First-principles data

bare Cu(110) surface, Cl atom (in Cl4Mo; bonded to Mo, and to 2 Cu of the surface; one of 2 alike) of the adsorbed product of the step MoCl5 → MoCl4* + Cl*, θ = 0.93 nm⁻² by PBEsol ΔSCF on r2SCAN+rVV10 geometries (remark: not checked against measurements; the product may have lower forms) → Cl 2p3/2 binding energy shift relative to Cl bonded to H in gas-phase HCl (work function of the adsorbate-free surface added) -3.93 eV
the aqueous conversion of [Zr(C6H5O)(OH)(H2O)6]²⁺ (dodecahedral, singlet, ligand bound by 1 phenolic O) to [Zr(C6H5O)(OH)(H2O)4]²⁺ (octahedral, singlet, ligand bound by 1 phenolic O), balanced by liquid water; ligand, in any protonation state: phenolate by LC-ωPBE-D3(BJ)/SMD//B3LYP-D4 with no outer waters (remark: not checked against measurements) → standard Gibbs energy difference (products − reactants) at 25 °C -10.4 kJ mol⁻¹
RhH(CO)4 + PH3 → Rh(PH2)(CO)4 + H2 (gas-phase protonolysis) by ωB97X-D3(BJ) → Rh-P bond length in the first product (bond formed by the reaction) 2.42 angstrom, Rh-P Mayer BO (bond formed, product 1) 0.88, charge on Rh in the first product from Hirshfeld population analysis 0.17 e, length of the new H-H bond in the second product 0.76 angstrom, Mayer bond order of the new H-H bond in the second product 1.00
C (Fd-3m), vanadium (V, which isn't a vacancy) on C's site, net spin 0 μB at charge +1 and 1 μB at charge 0 by DD-r2SCAN (remark: such values missed their lab check) → vertical PL energy, conduction band electron captured by the defect at q = +1 3.40 eV, vertical photoionisation energy for electron release from charge state 0 4.50 eV, vertical emission energy for radiative hole capture at charge state 0 1.08 eV, vertical optical transition energy for hole ionization at q = +1 2.19 eV
hydroxylated bixbyite Y2O3(111), with 3.1 bridging OH per nm², band of the O-H stretch of OH bonded to three Y (one mode per cell) at the reacting site after the step O-H* + MoO2Cl2 → O-MoO2Cl* + HCl, 1.9 nm² cell by r2SCAN+rVV10 (remark: not checked against measurements; the product may have lower forms) → I_IR per cell (E ⊥ surface) 19 km/mol
VN (P-6m2), Ir on N's site by optB86b-vdW on r2SCAN geometries (remark: not checked against measurements; may not be converged with the cell's size) → E_sol(Ir) vs. bulk Ir and N2 9.97 eV
reaction NiCp2* → Ni(cyclo[CCHCHCHCH])(Cp)* + H* on Ni/Si-terminated NiSi(010) (axes b < a < c) by harmonic transition-state theory on r2SCAN+rVV10//rev-vdW-DF2 (remark: the same calculation in rev-vdW-DF2 missed its lab check on barriers) → log10(k_f/s⁻¹) at 200 °C 4.7, log10(k_f/s⁻¹) at 300 °C 6.2, log10(k_f/s⁻¹) at 400 °C 7.2, log10 of the reaction probability per incident gas molecule at 300 °C 0.0
rhombohedral BaTiO3, substitutional Pd impurity at the Ba site by r2SCAN with HSE06 band edges (remark: a charge may not be stable) → no-phonon line energy for electron trapping by the defect in charge state +1 2.58 eV, Franck–Condon shift for electron capture at charge +1 0.89 eV, average phonon energy for electron capture in charge state +1 62 meV, lower bound to the Huang-Rhys S factor for electron capture at a centre in charge state +1 14.4, classical NMP barrier (e⁻ capture, initial charge state +1) 0.81 eV, emission linewidth at 300 K for electron capture by the +1 charge state 0.60 eV
amorphous Ga-Zn oxide (Ga:Zn = 1:1), Zn atom (bonded to 4 O; 3.59 Å from the defect) at an O vacancy holding one H (charge -1; as H on metal; the missing O was bonded to 2 Ga and 1 Zn; nearest metals Zn at 1.7 Å, Ga at 1.7 Å, Ga at 2.1 Å, Zn at 3.4 Å and Ga at 3.5 Å) by HSE06 on r2SCAN geometries (remark: such values missed their lab check; a learned potential made the glass; metals trap two of the electrons) → C_Q (e²qQ/h) of ⁶⁷Zn 34.1 MHz
aqueous WO2(OH)-OWO2OH + HF reaction (W–O cleavage, WO3 cluster model), 2 added explicit waters, c(etchant) = 1 mol/L, via initial addition of the new group to the metal by r2SCAN-D4/SMD//B3LYP-D4 (remark: this method missed its lab check; no saddle was found, so a constrained structure stands in for it; includes the metal's uptake of water; the metal may hold too few waters; forms with a further bridge, which can be much lower, were left out) → TS3 free energy vs. free reactants (W-O bond rupture, 25 °C) -1.1 kJ mol⁻¹
bare Mo(110) surface, C atom (bonded to 3 H and Al) of intact adsorbed AlHMe2, θ = 0.89 nm⁻² by r2SCAN ΔSCF on r2SCAN+rVV10 geometries (remark: its lab check passed, but had no case like this; partly dissociated, with a bond stretched by over 18%; at best metastable, as a reacted form is lower) → C 1s core-level binding energy (CLBE, Fermi-level reference, aligned to one measured peak) 283.46 eV
elementary step CHCHCHCHC* → CCHCHCHC* + H* on the Al/Cu-terminated θ-CuAl2(101) surface by rev-vdW-DF2 (remark: the surface itself rearranges) → C–H distance in the transition state, breaking bond 1.65 angstrom, modulus of the imaginary harmonic frequency of the transition structure on a rigid slab 1029 cm^-1, net atomic Bader charges summed over the adsorbate in the transition state -3.34 e, zero-point energy correction to the forward activation energy -0.17 eV
Al3O3N with an amorphous structure, reaction Al-O + NH3 → Al-NH2 + H-O of one molecule with one Al-O bond, one typical 1.98 Å Al–O bond, bonded neighbours: 3 O and 2 N for the target Al, 3 Al for the outgoing O, whose back-bonds lie at 88° and 123° to the bond by r2SCAN on r2SCAN+rVV10 geometries (remark: the same calculation in r2SCAN+rVV10 missed its lab check on reaction energies; a learned potential made the glass; other bonds change too; the search is unsure in glasses with a metal) → reaction energy relative to the gas-phase molecule and the pristine glass (negative = exothermic) 2.68 eV
PtAl2 (Fm-3m), freestanding [100]-oriented nanowire, 0.47 nm in diameter,, 6 atoms per unit cell, composition Al4Pt2, T = 300 K, transport along the wire axis by PBEsol on rescaled r2SCAN geometries (remark: not checked against measurements) → conductance in the ballistic limit (Fermi energy shifted by -0.2 eV) 1.02 G₀, conductance in the ballistic limit (Fermi energy shifted by -0.1 eV) 1.46 G₀, conductance in the ballistic limit (Fermi energy shifted by +0.1 eV) 1.77 G₀, conductance in the ballistic limit (Fermi energy shifted by +0.2 eV) 1.07 G₀
a bilayer of SnSSe (Se-Sn-S from the bottom) on SnSe2 in AbC BaC stacking, sites lettered from the bottom, anions in capitals, strained to a common lattice by rev-vdW-DF2 (remark: not checked against measurements) → dipole potential step (upper vacuum relative to lower vacuum) -354.1 mV, interlayer shear phonon frequency with the layers treated as rigid 18.1 cm^-1, layer-breathing phonon frequency with the layers treated as rigid 27.8 cm^-1
cyclo[C(CCH)CCHCHCH] adsorbed on Rh(211) precovered with 15.0 O per nm², A = 1.07 nm² by optB88-vdW//rev-vdW-DF2 (remark: the same calculation in rev-vdW-DF2 missed its lab check on clean surfaces; the surface itself rearranges; the search may have missed a lower arrangement of the layer) → E_f (vs. CH4(g), H2(g)) 10.66 eV, adsorption energy relative to that on the clean surface (positive = destabilized) 3.95 eV
amorphous phase of In-Ga-Zn-O with 3:1:1 cation stoichiometry, In atom (bonded to 6 O; 3.98 Å from the defect) at an O vacancy (charge 0; the missing O was bonded to 1 In and 2 Ga; nearest metals In at 1.4 Å, Ga at 1.8 Å, Ga at 2.3 Å, In at 3.5 Å and In at 3.5 Å) by r2SCAN meta-GGA (remark: such values missed their lab check, which had only other elements; a learned potential made the glass; it may ionize in a larger cell) → nuclear quadrupole interaction constant C_Q(¹¹⁵In) -168 MHz, electric-field-gradient (EFG) asymmetry η 0.76
reduced-density amorphous InGaZnO4 (ρ = 5.24 g cm⁻³), O atom (neighbours Ga at 1.82 Å (which has 4 O), In at 2.16 Å (5 O), In at 2.19 Å (6 O); 3.47 Å from the defect) at an O vacancy with one H 2.3 Å away (charge +1; as H on metal; the missing O was bonded to 1 In, 1 Ga and 1 Zn; the metals nearest to the vacant site are In at 2.1 Å, Zn at 2.4 Å, Ga at 3.3 Å, In at 3.5 Å and Zn at 3.7 Å) by r2SCAN ΔSCF (remark: not checked against measurements; a learned potential made the glass; includes a lasting rearrangement of the glass; without the cell's charged background, about 0.2 eV higher per unit of positive charge) → O 1s binding energy relative to the average for oxygen in the defect-free film -0.35 eV
oxygen interstitial defect in a-In-Zn-O, In/Zn = 5/1, where the defect of charge 0 is a peroxide species, first O coordinated to Zn at 1.95 Å and In at 2.36 Å, second to Zn at 2.12 Å and In at 2.15 Å, E_F at the bottom of the conduction band, with respect to 1/2 O2 by HISS (remark: a learned potential made the glass; not checked against measurements, and a related check on crystals missed; one site in one model; includes a lasting rearrangement of the glass) → energy of formation for charge state -2 -1.18 eV
product complex of the gas-phase protolysis Sc(acac)3 + HI → Sc(acac)2I + Hacac, singlet; Hacac: acetylacetone (enol), acac: acetylacetonate by PW6B95-D3(BJ)//ωB97X-D3(BJ) (remark: not checked against measurements) → relative enthalpy at 298 K (vs. separated reactants) -38.9 kJ mol⁻¹
tetragonal polymorph of ZrO2 (P42/nmc) with 3.12% of its cation sites taken by Si and 3.12% by Sn, no applied stress, one SQS realization with cell contents Zr30SiSnO64 by HSE06 hybrid DFT (remark: not checked against measurements) → calculated band-gap energy (counting any defect levels) 5.71 eV
hydroxylated bixbyite In2O3(111) surface with 3.4 bridging OH groups per nm², surface In atom (bonded to 5 O, and to O of the adsorbate; 1.4 Å below the adsorbate-free surface's top heavy atom) beside reacted acetylacetone (enol) (split into C5H7O2 (on In) and H (on O)), θ = 0.56 nm⁻² by HSE06 ΔSCF on r2SCAN+rVV10 geometries (remark: its calibration, in a metal, may not carry over; other products may be lower) → In 3d5/2 binding energy (referenced to the vacuum level of the adsorbate-free surface, calibrated to one measured line) 448.37 eV
substitutionally In-doped w-CdSe (P6₃mc), In_Cd at 1.39% site fraction of the Cd sublattice, 2.4×10²⁰ cm⁻³, periodically repeated neutral impurity, at the pure host's r2SCAN+rVV10 lattice constants, SOC not included by LAK on r2SCAN geometries (remark: the same calculation in HSE06 missed its lab check) → calculated ΔE_g (undoped host, same electron density, jellium background) -0.001 eV, absorption-edge upshift ΔE (undoped host + jellium, same electron concentration n) 0.828 eV, electron effective mass from the plasma frequency (undoped host in jellium, same n) 0.269 m0, unscreened plasma energy ħω_p of the undoped host at the same electron density in jellium 1.12 eV
orthorhombic Hf0.5Zr0.5O2 between TiN(111) electrodes, added F atom (bonded to 2 Ti at 2.16 to 2.23 Å and 2 Hf at 2.35 to 2.37 Å; 1.4 Å outside the electrode's outer plane that the polarization points away from) at F on O's site (1.4 Å outside the electrode's outer plane that the polarization points away from) in a stack by r2SCAN ΔSCF (remark: atoms' shifts narrowly missed their lab check; one small model of the interface; atoms move off their sites; the stack's own moments are left out; the oxide's binding energies are probably too high) → F 1s XPS peak position in binding energy (E_F = 0, calibrated to one measured peak) 686.27 eV
silicon dangling bond with two Si neighbors and one O neighbor, near the interface between Si(001) and Al2O3, 0.6 Å into the Si from interface 2, the lower (001) face of Si against Al2O3, total charge 0, reaction: Si• + HCl → Si-Cl + H by RPBE (remark: one path at one site in one model; the released atom ends up bonded, not free; an end point may not be fully relaxed; the climb out of an intermediate well exceeds this barrier; more than one step, with one saddle converged; the path dips below its start; not checked against measurements) → forward barrier height 0.32 eV
reaction Al(Me-amd)(C2H5)2* → Al(Me-amd)(C2H5)* + C2H5* on Al/Cu-terminated η2-CuAl(001) (axes b < c < a), Me-amd: N,N'-dimethylacetamidinate by harmonic transition-state theory on optB88-vdW//rev-vdW-DF2 (remark: the same calculation in rev-vdW-DF2 missed its lab check on barriers; no saddle was found on the path) → log10(k_f/s⁻¹) at 200 °C 9.6, log10(k_f/s⁻¹) at 300 °C 10.6, log10(k_f/s⁻¹) at 400 °C 11.2, base-10 logarithm of the per-site reverse rate constant in s⁻¹ at 300 °C and unit coverages 1.4, log10 of the reaction probability per incident gas molecule at 300 °C 0.0
theta-Al2O3 (C2/m), Hf on Al's site next to interstitial H, charge -1, spin 1/2, on the Al site with 6 O at a mean 1.93 Å, about Cs symmetry, nucleus: O with 3 Al at 1.79 Å, 3.27 Å from the atom with the most spin by HSE06 hybrid DFT → Fermi contact hyperfine coupling a_iso of ¹⁷O -10.1 MHz, anisotropic ¹⁷O hyperfine coupling constant b (A∥ = a + 2b) -1.68 MHz, ¹⁷O quadrupolar coupling constant C_Q 2.95 MHz, EFG asymmetry (V_xx − V_yy)/V_zz 0.21, net spin within the atom's Voronoi cell 0.010 electrons, N_s↑ − N_s↓ in the atom's PAW sphere 0.001 electrons
alpha-quartz SiO2 (P3221), complex of a substitutional S impurity at the O site and an O-site vacancy, charge -1, spin 1/2, about C1 symmetry, nucleus: Si with 3 O at 1.66 to 1.68 Å and 1 Si at 2.37 Å, 2.37 Å from the atom with the most spin by HSE06 hybrid DFT (remark: a lower, rearranged state exists; the isotropic part lacks core polarization) → ²⁹Si principal hyperfine coupling constant (smallest in magnitude) -468 MHz, ²⁹Si hyperfine parameter A_2 (principal values ordered by magnitude) -479 MHz, ²⁹Si principal hyperfine coupling constant of largest magnitude -553 MHz
Si on Ga's site with added H near the interface of pseudomorphic Al0.25Ga0.75N on GaN(0001), 4.2 Å into the Al0.25Ga0.75N from interface 1, the Ga face, (0001), of GaN against Al0.25Ga0.75N by r2SCAN meta-GGA (remark: one site in one model; not checked against measurements) → binding energy (positive if bound) relative to interstitial H 5.0 Å into the Al0.25Ga0.75N (Fermi level at the CBM of GaN) 0.63 eV
indium zinc oxide (amorphous, 1 In per 1 Zn), O atom (bonded to 2 In and 2 Zn; 2.89 Å from the defect) at an O vacancy (charge +2; the missing O was bonded to 2 In and 2 Zn; nearest metals In at 2.4 Å, In at 2.7 Å, Zn at 2.7 Å, Zn at 2.7 Å and Zn at 2.7 Å) by HSE06 on r2SCAN geometries (remark: such values missed their lab check; a learned potential made the glass; the sign means little, as η is near 1) → ¹⁷O C_Q -2.17 MHz
hydroxyl-covered anatase TiO2(001) with a terminal OH density of 4.7 × 10¹⁴ cm⁻², C atom (in C11H18OTi; bonded to 3 H and O) of the adsorbed product of the step O-H* + O-Ti(C5Me5)(OMe)2* → (O)2Ti(C5Me5)(OMe)* + MeOH (earlier: Ti(C5Me5)(OMe)3 binds at O-H and loses OMe as MeOH), θ = 0.78 nm⁻² by r2SCAN on r2SCAN+rVV10 geometries (remark: the real surface's full reconstruction is left out; the product may have lower forms) → ground-state Bader charge of C 0.47 e, q_Bader(C) with the core hole (hole charge included) -0.51 e, core-hole-induced increase in the adsorbate's Bader electron count (overestimates CT) 0.13
amorphous In-Ga-Zn oxide (In:Ga:Zn = 1:1:4), Zn atom (with a share of the trapped electrons; neighbours O at 1.93, 2.07 and 2.08 Å; nearest metal Zn at 2.59 Å; 1.62 Å from the defect) at an O vacancy (charge 0; the missing O was bonded to 4 Zn; nearest metals Zn at 1.6 Å, Zn at 1.7 Å, Zn at 1.8 Å, Zn at 1.8 Å and Ga at 3.5 Å) by r2SCAN meta-GGA (remark: a learned potential made the glass) → change in s-orbital occupation in the atomic sphere relative to the same atom in the defect-free structure 0.04